formula  symmetry  case  functional  interatomic distance of the most elongated Ga-Sb neighbor pair at 0% applied shear strain [Å]  interatomic distance of the most elongated Ga-Sb neighbor pair at 1.4% applied shear strain [Å]  interatomic distance of the most elongated Ga-Sb neighbor pair at 3.5% applied shear strain [Å]  interatomic distance of the most elongated Ga-Sb neighbor pair at 7% applied shear strain [Å]  interatomic distance of the most elongated Ga-Sb neighbor pair at 10.5% applied shear strain [Å]  interatomic distance of the most elongated Ga-Sb neighbor pair at 14% applied shear strain [Å]
GaSb (gallium antimonide)  No. 216  sheared along [11-2] on (111), cell otherwise free to relax  r2SCAN  2.657  2.660  2.665  2.674  2.683  2.692